DFT results

bare W(110) versus amorphous Si3N4 with 4.3 NH2 and 4.3 NH per nm², initial uptake of bis(ethylbenzene)molybdenum after the inhibitor trimethoxy(propyl)silane (100 Pa; a layer with a one-molecule gap in each cell wherever it stays), precursor at 10 Pa by transition-state theory on rev-vdW-DF2//r2SCAN+rVV10 (no better than guessing on published processes) (remark: this method missed its lab check on sticking probabilities; first steps on ideal surfaces, not a film's selectivity; one patch of a glass that a learned potential made; the slab has a lower form; this approach missed its lab check on selectivity) -> log10 of the W(110)/Si3N4 uptake rate ratio at 150 °C 19.3